Computed values

wurtzite AlN [P63mc], Ge on Al's site next to Li on Al's site, charge 0, spin 1/2, about Cs symmetry, nucleus: N with 4 Al at 1.89 to 1.91 Å, 2.88 Å from the atom with the most spin, mean of 2 alike / r²SCAN on HSE06 geometries (remark: in a test radical the isotropic part was over 25% off the all-electron value) / isotropic hyperfine parameter A$_{iso}$ of ¹⁴N 4.32 MHz / axial part b of the ¹⁴N hyperfine interaction (A∥ = a$_{iso}$ + 2b) 2.69 MHz
GaN (gallium nitride), Be dopant on a Ga site, charge 0, spin 1/2, about C3v symmetry, nucleus: N with 1 Be at 1.71 Å and 3 Ga at 1.95 to 1.97 Å, 3.31 Å from the atom with the most spin, mean of 3 alike / r²SCAN on HSE06 geometries (remark: in a test radical the isotropic part was over 25% off the all-electron value) / isotropic hyperfine parameter A$_{iso}$ of ¹⁴N 1.92 MHz / axial part b of the ¹⁴N hyperfine interaction (A∥ = a$_{iso}$ + 2b) 1.30 MHz